First-principles data

Cu2ZnSiSSe3 (Cm), Cm order with 50% unlike pairs / PET-OMAD-S (machine-learned potential) / volume: 19.9 Å3/atom
K2CdSnI6 (R3), -2% biaxial strain in the (0001) plane / GLLB-SC / hole conductivity effective mass (directional harmonic mean): 0.767 m₀
Cs3PSeS2 (Cc) / r2SCAN / crystal density: 3.793 g/cc / average nearest-neighbour interatomic distance: 2.734 angstrom / unit-cell edge length a: 11.32 angstrom / lattice parameter b: 11.08 angstrom / lattice parameter c: 8.003 angstrom / lattice parameter β (conventional cell): 92.85 °
CH3N3O2S (P-1), +1% uniaxial strain along [001] / HSE06+BSE / binding energy E_b of the lowest-energy direct exciton: 3.978 eV / lowest bright exciton energy: 4.331 eV